First-principles data

We ran DFT (r2SCAN) on Pca2₁ ZrO2 with 6.25% Ti on the cation sites (stress-free, one quasi-random Zr30Ti2O64 cell, uniform polarization reversal with the polar and spacer layers swapping roles) (remark: the same calculation in r2SCAN+rVV10 missed its lab check; another path to the same state is lower; real films switch at far lower fields) and found that its intrinsic Ec from the steepest slope of the path (forward) is 10.2 MV/cm and its backward intrinsic coercive field (maximum-slope estimate from the switching path) is 10.2 MV/cm.
We ran DFT (LDA) on polar orthorhombic (Pca21) Hf0.5Zr0.5O2 with Ga on 6.25% of the cation sites and Ta on 6.25% of the cation sites (stress-free, one quasi-random Hf14Zr14Ga2Ta2O64 cell, uniform polarization reversal with oxygen crossing the cation planes, through Pbcm) (remark: the same calculation in r2SCAN+rVV10 missed its lab check; real films switch at far lower fields) and found that its intrinsic Ec from the steepest slope of the path (forward) is 14.8 MV/cm and its backward intrinsic coercive field (maximum-slope estimate from the switching path) is 13.8 MV/cm.